## monoclinic NiV₂Se₄S₂ (C2/m, #12)
r2SCAN+rVV10 results
mean Bader basin volume V_Bader of Ni: 12.1 Å3
mean Bader basin volume V_Bader of V: 9.0 Å3
mean Bader basin volume V_Bader of Se: 23.8 Å3
mean Bader basin volume V_Bader of S: 21.7 Å3

## hexagonal CaNi₆Ge₄ (P-6m2, #187)
DFT (r2SCAN) results
mean Bader basin volume V_Bader of Ca: 12.2 Å3
mean Bader basin volume V_Bader of Ni: 12.5 Å3
mean Bader basin volume V_Bader of Ge: 15.3 Å3

## C14H17Cl3CuN2O2 (P-1)
r2SCAN+rVV10 results
mean Bader basin volume V_Bader of N: 13.1 Å3
mean Bader basin volume V_Bader of H: 6.7 Å3
mean Bader basin volume V_Bader of Cu: 11.5 Å3
mean Bader basin volume V_Bader of C: 8.9 Å3
mean Bader basin volume V_Bader of O: 13.7 Å3
mean Bader basin volume V_Bader of Cl: 31.3 Å3

## monoclinic Sr₂Zn₂Ge (C2/m, #12)
DFT (r2SCAN) results
mean Bader basin volume V_Bader of Sr: 21.8 Å3
mean Bader basin volume V_Bader of Zn: 29.2 Å3
mean Bader basin volume V_Bader of Ge: 33.5 Å3

## tetragonal Zr₄NiSn (P4/mcc, #124)
DFT (r2SCAN) results
mean Bader basin volume V_Bader of Zr: 19.4 Å3
mean Bader basin volume V_Bader of Ni: 20.5 Å3
mean Bader basin volume V_Bader of Sn: 27.0 Å3

## rhombohedral Na₄La₃AcSe₈ (R-3m, #166)
r2SCAN+rVV10 results
mean Bader basin volume V_Bader of Na: 10.0 Å3
mean Bader basin volume V_Bader of La: 22.1 Å3
mean Bader basin volume V_Bader of Ac: 25.2 Å3
mean Bader basin volume V_Bader of Se: 40.6 Å3

## monoclinic CrSb₂Se₄ (C2/m, #12)
r2SCAN+rVV10 results
mean Bader basin volume V_Bader of Cr: 12.1 Å3
mean Bader basin volume V_Bader of Sb: 24.0 Å3
mean Bader basin volume V_Bader of Se: 29.6 Å3

## tetragonal La₂YCo₂B₂N₃ (I4/mmm, #139)
DFT (r2SCAN) results
mean Bader basin volume V_Bader of La: 17.9 Å3
mean Bader basin volume V_Bader of Y: 14.1 Å3
mean Bader basin volume V_Bader of Co: 11.6 Å3
mean Bader basin volume V_Bader of B: 6.6 Å3
mean Bader basin volume V_Bader of N: 15.2 Å3

## orthorhombic Sr₂ZnIn₂ (Amm2, #38)
DFT (r2SCAN) results
mean Bader basin volume V_Bader of Sr: 21.6 Å3
mean Bader basin volume V_Bader of Zn: 27.1 Å3
mean Bader basin volume V_Bader of In: 39.7 Å3

## orthorhombic Ca₈Mg₂Sn (Immm, #71)
DFT (r2SCAN) results
mean Bader basin volume V_Bader of Ca: 21.3 Å3
mean Bader basin volume V_Bader of Mg: 76.4 Å3
mean Bader basin volume V_Bader of Sn: 70.5 Å3

## orthorhombic Sr₃Au₃Zn₈ (Immm, #71)
DFT (r2SCAN) results
mean Bader basin volume V_Bader of Sr: 18.7 Å3
mean Bader basin volume V_Bader of Au: 25.8 Å3
mean Bader basin volume V_Bader of Zn: 19.1 Å3

## Sc2Zr4Ti (R3m)
DFT (r2SCAN) results
mean Bader basin volume V_Bader of Sc: 15.6 Å3
mean Bader basin volume V_Bader of Zr: 27.6 Å3
mean Bader basin volume V_Bader of Ti: 18.1 Å3

## hexagonal YbPdIn (P-62m, #189)
DFT (r2SCAN) results
mean Bader basin volume V_Bader of Yb: 16.7 Å3
mean Bader basin volume V_Bader of Pd: 25.1 Å3
mean Bader basin volume V_Bader of In: 23.6 Å3

## Li3CuI4 (I-42m)
r2SCAN+rVV10 results
mean Bader basin volume V_Bader of Li: 4.1 Å3
mean Bader basin volume V_Bader of Cu: 17.1 Å3
mean Bader basin volume V_Bader of I: 53.6 Å3

## tetragonal KGa₃ (I-4m2, #119)
DFT (r2SCAN) results
mean Bader basin volume V_Bader of K: 22.1 Å3
mean Bader basin volume V_Bader of Ga: 24.4 Å3

## YAm5N6 (C2/m)
DFT (r2SCAN) results
mean Bader basin volume V_Bader of Y: 13.4 Å3
mean Bader basin volume V_Bader of Am: 17.9 Å3
mean Bader basin volume V_Bader of N: 13.8 Å3

## orthorhombic La₃Gd₅O₁₂ (I2₁2₁2₁, #24)
DFT (r2SCAN) results
mean Bader basin volume V_Bader of La: 19.5 Å3
mean Bader basin volume V_Bader of Gd: 15.6 Å3
mean Bader basin volume V_Bader of O: 16.4 Å3

## trigonal Sc₃Pt₂Zn (P-3m1, #164)
DFT (r2SCAN) results
mean Bader basin volume V_Bader of Sc: 10.6 Å3
mean Bader basin volume V_Bader of Pt: 28.0 Å3
mean Bader basin volume V_Bader of Zn: 19.4 Å3

## orthorhombic Cr₂GeN (Cmcm, #63)
DFT (r2SCAN) results
mean Bader basin volume V_Bader of Cr: 9.4 Å3
mean Bader basin volume V_Bader of Ge: 17.8 Å3
mean Bader basin volume V_Bader of N: 10.2 Å3

## La2MnPd3P4 (P-4m2)
DFT (r2SCAN) results
mean Bader basin volume V_Bader of La: 20.8 Å3
mean Bader basin volume V_Bader of Mn: 12.8 Å3
mean Bader basin volume V_Bader of Pd: 17.6 Å3
mean Bader basin volume V_Bader of P: 18.6 Å3

## hexagonal Ni₆BAs₂ (P-62m, #189)
DFT (r2SCAN) results
mean Bader basin volume V_Bader of Ni: 10.2 Å3
mean Bader basin volume V_Bader of B: 7.8 Å3
mean Bader basin volume V_Bader of As: 14.3 Å3

## KAs4O6At (P6/mmm)
r2SCAN+rVV10 results
mean Bader basin volume V_Bader of K: 20.7 Å3
mean Bader basin volume V_Bader of As: 15.8 Å3
mean Bader basin volume V_Bader of O: 15.3 Å3
mean Bader basin volume V_Bader of At: 45.1 Å3

## tetragonal HfPdAs (I4/mmm, #139)
DFT (r2SCAN) results
mean Bader basin volume V_Bader of Hf: 14.2 Å3
mean Bader basin volume V_Bader of Pd: 16.1 Å3
mean Bader basin volume V_Bader of As: 21.0 Å3

## orthorhombic KPtPaTe₃ (Cmcm, #63)
r2SCAN+rVV10 results
mean Bader basin volume V_Bader of K: 21.2 Å3
mean Bader basin volume V_Bader of Pt: 25.1 Å3
mean Bader basin volume V_Bader of Pa: 21.2 Å3
mean Bader basin volume V_Bader of Te: 38.2 Å3

## La3Co7Ni2 (R-3m)
DFT (r2SCAN) results
mean Bader basin volume V_Bader of La: 19.7 Å3
mean Bader basin volume V_Bader of Co: 14.5 Å3
mean Bader basin volume V_Bader of Ni: 13.1 Å3

## CsRb2Tl3Cl6 (C2/m)
r2SCAN+rVV10 results
mean Bader basin volume V_Bader of Cs: 38.1 Å3
mean Bader basin volume V_Bader of Rb: 28.6 Å3
mean Bader basin volume V_Bader of Tl: 33.4 Å3
mean Bader basin volume V_Bader of Cl: 36.1 Å3

## monoclinic Cd₂Ti₃O₈ (C2/m, #12)
DFT (r2SCAN) results
mean Bader basin volume V_Bader of Cd: 15.2 Å3
mean Bader basin volume V_Bader of Ti: 6.9 Å3
mean Bader basin volume V_Bader of O: 13.2 Å3

## Sn5GeSb4 (I4/mmm)
r2SCAN+rVV10 results
mean Bader basin volume V_Bader of Sn: 25.3 Å3
mean Bader basin volume V_Bader of Ge: 25.4 Å3
mean Bader basin volume V_Bader of Sb: 30.8 Å3

## filled skutterudite ThOs₄P₁₂
DFT (r2SCAN) results
mean Bader basin volume V_Bader of Th: 19.7 Å3
mean Bader basin volume V_Bader of Os: 16.2 Å3
mean Bader basin volume V_Bader of P: 15.1 Å3

## tetragonal Ca₂IrInC (P4/mmm, #123)
DFT (r2SCAN) results
mean Bader basin volume V_Bader of Ca: 13.4 Å3
mean Bader basin volume V_Bader of Ir: 28.5 Å3
mean Bader basin volume V_Bader of In: 33.6 Å3
mean Bader basin volume V_Bader of C: 13.3 Å3

## orthorhombic LaSb₃O₉ (Cmcm, #63)
DFT (r2SCAN) results
mean Bader basin volume V_Bader of La: 20.6 Å3
mean Bader basin volume V_Bader of Sb: 8.9 Å3
mean Bader basin volume V_Bader of O: 13.9 Å3

## KAgMgCl6 (C2)
r2SCAN+rVV10 results
mean Bader basin volume V_Bader of K: 21.6 Å3
mean Bader basin volume V_Bader of Ag: 15.4 Å3
mean Bader basin volume V_Bader of Mg: 5.5 Å3
mean Bader basin volume V_Bader of Cl: 32.4 Å3